Simulation summary

CdCoTe2 (Cm) / PBEsol / average distance from the Co site to its 4 nearest neighbors 2.508 angstrom